Computed values

Sr6RhIr in Amm2 / r²SCAN+rVV10 / unscreened Drude plasma frequency ħω_p: 2.55 eV / smallest principal Drude plasma energy ħω_p: 2.02 eV / lowest plasmon energy: 6.10 eV / quasi-static Q_LSPR (−ε1/ε2) at 633 nm: 0.22 / opaque-surface solar absorptance α_sol: 48 % / visible light transmission (VLT) through a 10 nm film: 39 %
pentlandite-type Co9Se8 / r²SCAN / compression modulus: 52 GPa